## monoclinic HfO2, zirconium–lanthanum complex (Zr_Hf–La_Hf), total spin moment of 1 μB in the 0 charge state and 0 μB in the -1 charge state
HISS results
remark: this method missed its lab check
transition level ε(0/−) measured from the VBM: 1.19 eV
transition level ε(0/−) measured down from the CBM: 5.39 eV

## trivalent silicon center (three Si-Si back bonds) plus added oxygen near the (001) Si/Al2O3 boundary, 0.9 Å deep in Si, interface 1, top Al2O3/Si(001) interface
HSE06 results
remark: one site in one model; the site was built around H, so may be tight; a lower structure may be missing; the passivant also bonds to other atoms; not checked against measurements
energy released on binding a free O atom, with the defect in charge state -1 both before and after: 6.39 eV
BE relative to gas-phase atomic O (E_F − E_V = 0 in Si, positive = favorable binding): 5.75 eV
energy gained on binding a free oxygen atom when the Fermi level lies at silicon mid-gap: 6.36 eV
dissociation energy to release a free O atom with the Fermi level at the CBM of Si (positive if bound): 6.39 eV

## GaN, gallium–phosphorus complex (Ga_i–P_N), M_tot = 0 μ_B at q = +3, M_tot = 1 μ_B at q = +2, metastable state at q = +3
DD-r²SCAN results
remark: one charge is never the lowest (negative U)
generalized coordinate change ΔQ, charge states +3/+2: 4.63 amu^½ Å
maximum atomic displacement between charge states +3 and +2: 0.35 Å

## Be-substituted AlAs (F-43m, 3.12% Be occupancy on the Al site, 6.8×10²⁰ cm⁻³), periodically repeated neutral dopants, lattice constants fixed at the undoped r2SCAN values, no SOC
HSE06 on r²SCAN geometries results
remark: not checked against measurements
E_VBM − E_F of the pure host at equal hole concentration with a homogeneous compensating background charge: 0.153 eV

## monoclinic ZrO2 (space group P21/c), C on O's site next to Sr on Zr's site, charge +1, spin 1/2, on the O site with 3 Zr at a mean 2.09 Å, about C1 symmetry, nucleus: Zr with 6 O at 2.00 to 2.30 Å and 1 C at 2.43 Å, 2.43 Å from the atom with the most spin
PBEsol on HSE06 geometries results
remark: this charge is never the stable one; the isotropic part lacks core polarization
axial hyperfine parameter b of ⁹¹Zr (defined by A∥ = a + 2b): -5.50 MHz

## Ni3Al (space group Pm-3m), P trapped at a vacancy of Al, P next to 12 Ni, including the vacancy's formation, P taken from PH3 with release of H2, removed Al referred to the pure element
RPBE on rescaled r²SCAN geometries results
remark: not checked against measurements; run without spin, though r2SCAN would give the crystal moments
energy of solution ΔE_sol (ZPE not included): 0.75 eV
ZPE-corrected solution energy (ZPE from r2SCAN): 0.55 eV

## amorphous gallium-zinc oxide (5:1 Ga:Zn), Zn atom (bonded to 4 O; 3.82 Å from the defect) at an O vacancy holding two H (charge 0; as two H on metals; the missing O was bonded to 3 Ga; nearest metals Ga at 1.9 Å, Ga at 2.1 Å, Ga at 2.6 Å, Ga at 3.0 Å and Ga at 3.4 Å)
LAK on r²SCAN geometries results
remark: such values missed their lab check; a learned potential made the glass
⁶⁷Zn C_Q: 39.4 MHz

## grain boundary diffusion of Sn in bcc Mo along the Σ3(111)[1-10] symmetric tilt boundary
r2SCAN results
remark: this method missed its lab check
ΔE for moving the solute from its most stable bulk Mo site to the segregation site (negative = downhill): -1.12 eV

## alpha-Al2O3 (space group R-3c), molybdenum interstitial defect, total spin moment of 1 μB in the -1 charge state and 0 μB in the -2 charge state
DD-r²SCAN results
remark: one charge is never the lowest (negative U)
transition level ε(−/2−) measured from the VBM: 7.95 eV
transition level ε(−/2−) measured down from the CBM: 2.20 eV

## HfC (space group Fm-3m), Ti migration by the vacancy mechanism, on Hf's site, paired with a vacancy of Hf
r2SCAN results
remark: not checked against measurements; a lower path may be missing; activation energies built on it missed their lab check
3D migration barrier: 5.70 eV
highest saddle-point energy for solute jumps, relative to the most stable solute–vacancy pair: 5.70 eV

## Zr(NH2)F3···NH3 precursor complex on the gas-phase protolysis pathway to Zr(NH2)2F2 + HF, multiplicity = 1
r²SCAN-D4//ωB97X-D3(BJ) results
remark: not checked against measurements
enthalpy relative to the separated reactants at 298 K: -82.1 kJ/mol

## bare (101) surface of anatase TiO2, surface Ti atom (bonded to 5 O, and to N of the adsorbate; 0.7 Å below the adsorbate-free surface's top heavy atom) beside intact adsorbed N2H4, adsorbed at an areal density of 0.86/nm²
r²SCAN ΔSCF on r²SCAN+rVV10 geometries results
remark: its calibration, in a metal, may not carry over; less sure, as electrons probably drifted into a level that the hole pulls down; less sure for a transition metal in a compound
Ti 2p3/2 core ionization energy (relative to the vacuum level of the surface with no adsorbate, calibrated using one experimental peak): 463.24 eV

## Mo diffusion along the coincidence interface of Ru(0001) with Ta-terminated WC-type TaN(0001), 16:13 coincidence cell, rotation angle 13.9°, TaN strained by 2.2% and 2.2%
RPBE results
remark: the same calculation in r2SCAN missed its lab check; an idealized interface; metastable, as the host can rebuild around the defect
Mo–V pair migration energy along [2-1-10] (Ru sites): 2.59 eV
Mo–V pair migration energy along [01-10] (Ru sites): 2.59 eV

## TiSi2 (space group Cmcm), scandium at the silicon position, energetically preferred site among the inequivalent ones
r2SCAN results
remark: not checked against measurements
dissolution energy of Sc with elemental bulk Sc and Si as reference states: 0.63 eV

## monoclinic Ga2O3, vacancy–beryllium complex (V_O–Be_Ga), charge 0, spin 1/2, on the Ga site with 4 O at a mean 1.84 Å and the O site with 3 Ga at a mean 1.91 Å, about Cs symmetry, nucleus: Ga with 5 O at 1.93 to 2.07 Å, with the most spin, mean of 2 alike
r²SCAN on HSE06 geometries results
remark: this charge is never the stable one
C_Q(⁶⁹Ga): 23.4 MHz
atomic spin population (Voronoi partitioning): 0.228 electrons

## N2H4 on the bare copper (100) surface, molecular adsorption, coverage 0.99 nm⁻²
vdW-DF2 results
remark: the same calculation in r2SCAN+rVV10 missed its lab check
adsorption energy (negative if bound): -0.69 eV

## reaction Ni(tmeda)Cl2* → Ni(tmeda)Cl* + Cl* on Al/Ni-terminated NiAl(110) precovered with 6.1 Cl per nm², 1.64 nm² cell, tmeda: tetramethylethylenediamine
harmonic transition-state theory on r²SCAN+rVV10//rev-vdW-DF2 results
remark: the same calculation in rev-vdW-DF2 missed its lab check on clean surfaces' barriers; the barrier may be too high, as the path starts above the reactants' lowest state; the layer rearranges into a higher form than its reference, and a lower one may exist; the search may have missed a lower arrangement of the layer; any barrier to entering the layer is left out; no saddle was found on the path; may be too fast, as any rise to the separated fragments isn't counted; may be bound too weakly, as this method favours another spin
log10(s_r) at 300 °C, with s_r the reactive sticking coefficient without blocking by the layer: 0.0

## interstitial O near the interfaces of the Si(001)/SiO2/HfO2 stack, 0.8 Å into Si from interface 1, upper Si(001)/SiO2 interface, 2 Si bonds at q = 0, 2 Si bonds at q = -2
HSE06 results
remark: one site in one model; the defect moves or rebonds away from this site; not converged with the cell's size; its depth differs with its charge; this method missed its lab check
E(0/-2) − E_V, with E_V of Si: 1.02 eV
E_C − E_t (0/-2, Si): 0.11 eV
defect level (0/-2) above E_V of a-SiO2: 4.89 eV
trap level (0/-2) below E_C of a-SiO2: 2.58 eV
defect level (0/-2) above E_V of a-HfO2: 4.22 eV
trap level (0/-2) below E_C of a-HfO2: 1.34 eV

## GaN in the flat-layer P6_3/mmc-type hexagonal structure (planarity imposed), with Zn on 16.7% and Ge on 16.7% of cation sites, zero stress, one Ga32Zn8Ge8N48 special quasirandom structure (SQS)
LDA results
remark: not checked against measurements
total energy difference with respect to the wurtzite phase: 450.3 meV per formula unit

## bare wurtzite ZnO(10-10), ordered monolayer of the carboxylic acid C12H22O2 (R-COOH → RCOO* + H*, R = undec-10-enyl, H* on a surface anion), molecular coverage 3.98 nm⁻², 2 per periodic cell
rev-vdW-DF2 results
remark: this kind of calculation missed its lab check
film thickness from the topmost atom of the uncoated substrate to the topmost atom of the monolayer, ignoring hydrogen: 11.9 Å

## the reaction Al(N(CH3)2)2(Cp)* → Al(N(CH3)2)2* + (Cp)* on Al/Cu-terminated θ-CuAl2(101)
harmonic transition-state theory on RPBE//rev-vdW-DF2 results
remark: the saddle has no imaginary mode on a rigid slab
base-10 logarithm of the per-site reverse rate constant in s⁻¹ at 300 °C and unit coverages: 10.0
common logarithm of the reaction probability per molecule striking the surface from the gas at 300 °C: -6.3

## anatase cell of 16 TiO2 units with 1 Zn and 2 Ta occupying Ti positions, lowest-energy configuration in the search, zero-stress geometry, symmetry P-4m2, a ≤ b along the parent anatase axes
LDA results
remark: the same calculation in r2SCAN+rVV10 missed its lab check
soft-mode frequency along the a axis: 243 cm-1
frequency of the soft mode polarized along b: 243 cm-1
ω_soft (E ∥ c): 332 cm-1
relative contribution of the soft mode to the lattice dielectric constant along a: 0.57
Δε_soft/ε_ion along b: 0.57
relative contribution of the soft mode to the lattice dielectric constant along c: 0.32

## the gas-phase dissociative electron attachment e⁻ + CoCp(C2Me2)(CO) → Co(C2Me2)(CO) + Cp⁻, C2Me2: 2-butyne
ωB97M-V//ωB97X-D3(BJ) results
remark: not checked against measurements; the double hybrid and the other functionals disagree
thermochemical onset at 0 K: 1.18 eV

## Si0.5Ge0.5(100), with OH on each dimer's Si and H on its Ge, on alternate sides of the row, band of the O-H stretch of OH bonded to Si (3 modes per cell) at the reacting site before the step O-H* + SiMe3(NMe2) → O-SiMe3* + HNMe2, cell area 1.2 nm²
r²SCAN+rVV10 results
remark: one random arrangement of the alloy
d_avg of the bonds involved in the stretching mode: 0.962 Å
Cartesian spring constant between the bonded atoms along the internuclear axis: 49.6 eV/Å²

## the aqueous cleavage of the Si-N bond of Si(CH3)3-NHSiH3 (a cluster model of SiCN) by two HF, 3 further explicit waters, etchant at 1 mol/L, its parts already together, associative path
ωB97M-V/SMD//B3LYP-D4 results
remark: this method missed its lab check; ωB97M-V's Si-N barriers are far below those from measured etch rates
Gibbs free energy of activation ΔG‡ at 25 °C for the greatest climb from the reactants or any previously reached minimum: 31.6 kJ/mol
per-bond log10 TST rate (rate in s⁻¹) for 1 M preassociated etchant at T = 25 °C: 7.3

## AlN, scandium–magnesium complex (Sc_Al–Mg_Al), charge 0, spin 1/2, about Cs symmetry, nucleus: Al with 4 N at 1.89 to 1.90 Å, 2.86 Å from the atom with the most spin
DD-PBE0 on HSE06 geometries results
²⁷Al C_Q: 1.51 MHz
atomic spin population (Voronoi partitioning): -0.004 electrons

## C substituting for O, with H added, near the a-HfO2/a-InGaZnO4 interface, d_int = 6.7 Å (in a-InGaZnO4, from interface #1)
HSE06 results
remark: one site in one model; includes a wider rearrangement of the stack; an unsure charge correction; the passivant doesn't stay bonded at the defect; a nearby site is lower; a lower state of another sort isn't counted; not checked against measurements
E_bind of H (isolated-atom reference, positive = stable against loss of the atom), E_F at the amorphous InGaZnO4 VBM: 4.37 eV
H binding energy with E_F at midgap of a-InGaZnO4 (free-atom reference, positive = bound): 3.06 eV

## reaction 3/2 [Cu(Me-amd)]2(g) + 3 [Al(CH3)2Cl]2(g) → Cu3Al(s) + 3 Al(Me-amd)Cl2(g) + 2 Al(CH3)3(g) + 6 CH3(g), Me-amd: N,N'-dimethylacetamidinate
r²SCAN+rVV10//rev-vdW-DF2 results
remark: this method missed its lab check, putting depositions too far uphill
ΔE_elec of reaction: 6.69 eV
ΔG at 200 °C with each gas at 1 bar: 0.97 eV
ΔG at 300 °C with each gas at 1 bar: -0.09 eV
ΔG at 400 °C with each gas at 1 bar: -1.12 eV

## surface reaction SiClCH3* → CH3* + SiCl* on the Si termination of HfSi(210) indexed with b < c < a
harmonic transition-state theory on RPBE//rev-vdW-DF2 results
base-10 logarithm of the forward reaction rate constant in s⁻¹ at 200 °C: -0.9
base-10 logarithm of the forward reaction rate constant in s⁻¹ at 300 °C: 1.6
base-10 logarithm of the forward reaction rate constant in s⁻¹ at 400 °C: 3.4
base-10 logarithm of the per-site reverse rate constant in s⁻¹ at 300 °C and unit coverages: 11.1

## (0001)-oriented beta-Si3N4 with surface concentrations of 6.0 NH2/nm2 and 6.0 NH/nm2, reaction N-H* + B(NMe2)3 → N-B(NMe2)2* + HNMe2 (first ligand exchange), 1.50 nm² supercell
RPBE//r²SCAN+rVV10 results
remark: not checked against measurements
reactant adsorption energy (negative if bound): 0.47 eV
overall reaction energy ΔE (isolated reactants → isolated products): 0.68 eV
energy of the adsorbed products relative to the separated reactants, prior to desorption: 0.89 eV
gaseous product desorption energy: -0.22 eV

## Nb interstitial in a-Ru50Ti50, optimized from starting points in the largest free-volume pockets, avg. over sites
r2SCAN results
remark: a learned potential made the glass
atoms-in-molecules (AIM) charge on Nb at the saddle of the easiest diffusion jump: 0.70 e
V_Bader(Nb) at the lowest-barrier saddle point: 16.0 Å^3
μ(Nb) at the saddle point, lowest-barrier hop: 0 μ_B
closest-atom distance from Nb at the transition state of the lowest-barrier diffusion hop: 2.46 Å

## InP, manganese at the indium position, charge -1, spin 5/2, about Td symmetry, nucleus: P with 4 In at 2.56 Å, 10.55 Å from the atom with the most spin, mean of 12 alike
DD-PBE0 on HSE06 geometries results
remark: the isotropic part lacks core polarization
isotropic ³¹P hyperfine coupling constant: 0.86 MHz
b(³¹P) (A∥ = a + 2b): 0.08 MHz